{"formula": "perovskite SrTiO3", "case": "(001) film at -2% biaxial strain, space group I4cm, pseudocubic axes a ≤ b, single domain at 0 K and fixed strain", "xc": "DFT-LDA", "remark": "the same calculation in r2SCAN+rVV10 missed its lab check; the cell is polar, so this may be a frozen ferroelectric's response; omits the quantum motion that keeps real SrTiO3 non-polar", "mean static relative permittivity": 95.6, "out-of-plane static dielectric constant": 92.7, "static ε_r (E ∥ a)": 97.1, "static dielectric tensor component ε_bb": 97.1, "static permittivity parallel to the c axis": 92.7}
{"formula": "HfO2 in the tetragonal P42/nmc phase with 3.12% anion-site N substitution and compensating vacancies on 1.56% of the O sites", "case": "epitaxially constrained to the polar phase's -2% biaxially strained (111) plane, in its own most stable orientation, Hf32O61N2 cell", "xc": "r²SCAN", "remark": "the same calculation in r2SCAN+rVV10 missed its lab check; the tetragonal cell is distorted, and is tetragonal only on average", "average clamped static dielectric constant": 39.2, "zero-frequency out-of-plane permittivity, strain-clamped, with the fourfold axis roughly 55° from the film normal": 45.5, "smallest principal component of the clamped static dielectric tensor": 18.9, "intermediate principal value of the clamped static dielectric tensor": 36.6, "highest principal static relative permittivity at constant strain": 62.2}
{"formula": "polar orthorhombic (Pca21) ZrO2 with Ti on 6.25% of the cation sites", "case": "(001) film at +3% biaxial strain, one quasi-random Zr30Ti2O64 cell", "xc": "GGA-PBEsol", "remark": "not checked against measurements", "average clamped static dielectric constant": 33.9, "out-of-plane static dielectric constant at fixed strain": 36.0, "mean high-frequency relative permittivity": 5.58, "static dielectric constant along the long a axis at fixed strain": 23.9, "κ along b (static, fixed strain)": 41.8, "κ along the polar axis c (static, fixed strain)": 36.0}
{"formula": "Mg-doped monoclinic HfO2 (P21/c) with Mg on 3.12% of cation sites and charge-compensating vacancies on 1.56% of O sites", "case": "on a (001) polar-phase template at -2% epitaxial strain, in its own energetically favored orientation, one Hf31MgO63 quasirandom configuration", "xc": "r²SCAN", "remark": "not checked against measurements", "average clamped static dielectric constant": 16.5, "static permittivity normal to the film at fixed strain, with its long axis along the film's normal and its twofold axis in the film's plane": 14.5, "mean high-frequency relative permittivity": 4.52, "smallest principal component of the clamped static dielectric tensor": 14.0, "intermediate principal value of the clamped static dielectric tensor": 17.5, "highest principal static relative permittivity at constant strain": 18.2}